DFT results

At the optB88-vdW level, In replacing Ir (In_Ir) in Ca4IrO6 [R-3c, No. 167] (substituted fraction x = 1/4) shows a total spin moment ms of the cell of 4 Bohr magnetons and a max. atomic spin moment ms of 0.716 Bohr magnetons.

According to r²SCAN+D3(BJ), a neutral vacant Se site (Va_Se) (site 5 of 5) in Hf3Sn2Se5Te5 [P1, No. 1] (30-atom simulation cell) has a mean radial shift ⟨Δr⟩ of the defect's first neighbours (negative if inward) of 0.358 Å and a maximum atomic displacement in the host lattice of 0.451 Å.